First-principles data

HSE gives Tc on Hf's site in monoclinic HfO2 (space group P21/c) (charge +1, spin 1, about C1 symmetry, nucleus: O with 1 Tc at 1.97 Å and 2 Hf at 2.11 to 2.15 Å, 1.97 Å from the atom with the most spin) an integrated p spin density inside the atomic PAW sphere of 0.072 electrons. HSE predicts that the point defect Co_Zr in baddeleyite (zirconium(IV) oxide) (charge -1, spin 2, about C1 symmetry, nucleus: O with 1 Co at 2.11 Å and 3 Zr at 2.15 to 2.27 Å, 2.11 Å from the atom with the most spin) has an integrated p spin density inside the atomic PAW sphere of 0.085 electrons. HSE predicts that Hf_Al–O_N in wurtzite aluminium nitride (space group P6_3mc) (charge -1, spin 1/2, about Cs symmetry, nucleus: N with 4 Al at 1.88 to 1.92 Å, 3.53 Å from the atom with the most spin, mean of 2 alike) has an integrated p spin density inside the atomic PAW sphere of 0.013 electrons. HSE predicts that Mg_Al–Si_Al in theta-aluminum(III) oxide (charge -1, spin 1/2, on the Al site with 4 O at a mean 1.77 Å and the Al site with 6 O at a mean 1.93 Å, about C1 symmetry, nucleus: O with 1 Si at 1.71 Å and 2 Al at 1.82 to 1.84 Å, 1.71 Å from the atom with the most spin) (remark: this charge is never the stable one) has an integrated p spin density inside the atomic PAW sphere of 0.065 electrons. HSE predicts that the point defect Mn_B in zinc-blende boron nitride (charge +2, spin 1, about Td symmetry, nucleus: N with 3 B at 1.58 Å and 1 Mn at 1.73 Å, 1.73 Å from the atom with the most spin, mean of 4 alike) has an integrated p spin density inside the atomic PAW sphere of -0.066 electrons.